{"formula": "TiMoN2", "sg": "P-6m2", "case": "(11-20)-oriented surface, 7.0 Å thick film", "xc": "PBEsol", "average distance from each atom to its closest neighbor [Å]": 1.980, "film thickness t from the outermost nuclear positions [Å]": 5.630, "minimum atomic pair distance r_min [Å]": 1.936}
{"formula": "A-La2O3", "case": "(001)-oriented surface, 12.1 Å thick film", "xc": "SevenNet-l3i5 (machine-learned potential)", "surface energy σ [J m-2]": 0.63}
{"formula": "Li3Ga2AlO6", "sg": "C2/m", "xc": "LDA", "electron effective mass [m₀]": 0.49}
{"formula": "SnSi5Ge6", "sg": "Pm", "xc": "LAK", "calculated widest band gap in the vicinity of the Fermi level [eV]": 0.821, "calculated E_LUMO − E_HOMO [eV]": 0.821}
{"formula": "SiGe", "sg": "I-4m2", "case": "B_Si (next to 2 Ge and 2 Si), 1 out of 15", "xc": "PBEsol", "a [Å]": 3.885, "c [Å]": 16.44, "⟨dNN⟩ (dopant site, 4-fold coordination) [Å]": 2.090, "relative change in volume per atom [%]": -2.971}
{"formula": "GdFeO3-type BaZrS3", "case": "(100)-oriented surface, 10.6 Å thick film", "xc": "r2SCAN", "surface energy σ [J m-2]": 0.61}
{"formula": "alpha-quartz SiO2", "sg": "P3221", "case": "(0001) surface, 5.5 Å film", "xc": "PBEsol", "ionization potential (IP) [eV]": 8.25, "lab value": "SiO2 (amorphous): ionisation energy 9.4 eV"}
{"formula": "SrFe2As2", "sg": "I4/mmm", "case": "(101)-oriented surface, 3.8 Å thick film", "xc": "r2SCAN", "remark": "doubtful: it includes the strain energy of another functional's geometry", "surface energy σ [J m-2]": 0.74}
{"formula": "TaW3", "sg": "Cmmm", "case": "(010)-oriented surface, 6.8 Å thick film", "xc": "PBEsol", "surface energy σ [J m-2]": 3.47}
{"formula": "pyrite-type SiP2", "sg": "Pa-3", "case": "(001) surface, 5.7 Å film", "xc": "optB86b-vdW", "electronic density of states near the Fermi level (within about 0.2 eV) [states/eV per atom]": 0.104}
{"formula": "GeSi3C3Sn", "sg": "P3m1", "xc": "PBE", "electronic density of states near the Fermi level (within about 0.2 eV) [states/eV per atom]": 0.153}
{"formula": "CaMg2S3O12", "sg": "P63/m", "xc": "TPSS", "remark": "doubtful: it includes the strain energy of another functional's geometry", "ΔHf [eV per atom]": -2.01}
{"formula": "rutile GeO2", "case": "Vac_Ge^{×}, supercell size: 24 atoms", "xc": "PBEsol", "remark": "doubtful: the moment doesn't fit the electron count, so bands are partly filled on this k-mesh", "M_tot per cell [Bohr magnetons]": 3.796, "largest local magnetic moment (spin contribution) [Bohr magnetons]": 0.573}
{"formula": "B2 RuAl", "sg": "Pm-3m", "case": "Al_Ru^{×}, supercell size: 32 atoms", "xc": "r2SCAN", "average outward breathing displacement of the defect's nearest neighbours [Å]": 0.110, "largest host-atom relaxation distance [Å]": 0.110}
{"formula": "InGaSe2", "sg": "P-3m1", "case": "2D sheet, 1L", "xc": "PBE+D3(BJ)", "ΔHf [eV per atom]": -0.43}
{"formula": "Sc4SSe3Te2", "case": "As_Te in a sheet, 1 out of 4", "xc": "LDA", "remark": "doubtful", "M_tot per cell [Bohr magnetons]": 0.002, "largest local magnetic moment (spin contribution) [Bohr magnetons]": 0.000}